{"compound": "second transition state in the aqueous cleavage of the Si-O bond of SiF3-OZr(OH)3 (a cluster model of a silicate of Zr) by water (helped by H3PO4)", "system": "3 further explicit waters, etchant at 1 mol/L, associative path; at this point: H transfer", "method": "ωB97M-V/SMD//B3LYP-D4", "Wiberg bond index of the Si–O bond to the leaving group": 0.67, "IAO atomic charge at the Si centre [e]": 1.99, "leaving O atom charge (IAO) [e]": -0.91}
{"compound": "In₂O₃ (cubic, Ia-3) with a substitutional Nb content of 4.8×10²⁰/cm³ (1.56% of In lattice sites)", "system": "neutral impurity under periodic boundary conditions, site surrounded by 6 O, site-symmetry group 2, cell held at the undoped r2SCAN lattice, without spin-orbit coupling", "method": "TASK on r2SCAN geometries", "remark": "not checked against measurements", "ε_F − ε_c for the undoped host with a jellium background at matched electron concentration [eV]": 1.119}